Simulation summary

crystal  symmetry  case  theory  remark  enthalpy of formation [eV per atom]
LaCoSn6  P4/mmm  -  DFT-PBEsol  -  -0.17
BaSn3S4  Cmmm  -  AM05  -  -0.87
GeO3Zn  Amm2  -  DFT-r2SCAN  -  -1.67
AlAsLaP  Cm  -  MS2  doubtful: it includes the strain energy of another functional's geometry  -0.88
AcLi2NaP2  P-3m1  -  PET-OMat-S (machine-learned potential)  -  -0.91
Mn3Fe2Pt  P3m1  -  DFT-r2SCAN  not the ground state  0.03
AgAlS4Si  I-4  -  DFT-HSE06  -  -0.81
Ag2HgSSe3Si  Cm  -  r²SCAN-L  -  -0.30
CaNi4O8Sr3  Pm  -  DFT-PBEsol  doubtful  -1.76
RhCu  Pm-3m  -  optB88-vdW  -  0.17
Ge2Y  Cmcm  -  DFT-r2SCAN  -  -0.67
Mn3Co2IrSi6  C2/m  -  DFT (LDA)  doubtful: it includes the strain energy of another functional's geometry  -0.55
S4Te2Zr3  C2/m  -  r²SCAN+D3(BJ)  -  -1.58
Au7W  Fm-3m  -  DFT (LDA)  doubtful: it includes the strain energy of another functional's geometry  0.37
C14H4F6N4  P-1  -  PBEsol+D3  -  -0.42
CuPd2Sc3  P-3m1  -  DFT-HSE06  -  -0.80
FeNSc3  Pm-3m  -  PET-OMat-S (machine-learned potential)  -  -0.66
HfPd3Se6Te2  P1  -  r²SCAN-L  doubtful: it includes the strain energy of another functional's geometry  -0.52
Br2ClTl3  P-3m1  -  DFT (LDA)  doubtful: it includes the strain energy of another functional's geometry  -0.92
Mg4O9Ta2  P3  -  DFT-PBEsol  -  -2.64
Cr4Ga  I4/m  -  DFT-PBEsol  -  -0.02
GeSb4Se8Sn  -  2D slab  MACE-MPA-0 (machine-learned potential)  -  -0.27
NbRe2Se2Te4  P3m1  -  PET-OMat-S (machine-learned potential)  doubtful: it includes the strain energy of another functional's geometry  -0.16
CaLaNi2Si4  Amm2  -  optB88-vdW  -  -0.68
CuMnSc2Si4  Amm2  -  DFT-PBEsol  -  -0.52
Al2MoC2  P-6m2  -  BEEF-vdW  -  0.16
InPu  P4/mmm  -  DFT-PBEsol  -  -0.38
TaTe2  P63/mmc  -  rev-vdW-DF2  -  -0.30
AsRh2Si  Pmc21  -  DFT-PBEsol  -  -0.72
Ca5CrNi2O8  P4/mmm  -  DFT-HSE06  doubtful: it includes the strain energy of another functional's geometry  -2.34
MnSn6  Cmcm  -  MACE-MPA-0 (machine-learned potential)  -  0.13
AlGa4P3Sb2  Imm2  -  DFT-PBEsol  -  -0.24